Simulation summary

transition-state theory on RPBE with PBEsol's prefactor run on single niobium atom on the (211) face of tungsten (remark: the same calculation in r2SCAN+rVV10 missed its lab check on barriers) finished: jump rate per path in the next-easiest direction after the easiest at 25 °C = 2.6e-35 s⁻¹, jump rate per path in the next-easiest direction after the easiest at 100 °C = 7.7e-26 s⁻¹, jump rate per path in the next-easiest direction after the easiest at 250 °C = 4.7e-15 s⁻¹, jump rate per path in the next-easiest direction after the easiest at 400 °C = 4.5e-09 s⁻¹
transition-state theory on r2SCAN+rVV10 run on a single Ge adatom on bare GaAs(110) (remark: this method missed its lab check on barriers) finished: jump rate per path in the next-easiest direction after the easiest at 25 °C = 2.8e-05 s⁻¹, jump rate per path in the next-easiest direction after the easiest at 100 °C = 0.068 s⁻¹, jump rate per path in the next-easiest direction after the easiest at 250 °C = 500 s⁻¹, jump rate per path in the next-easiest direction after the easiest at 400 °C = 69000 s⁻¹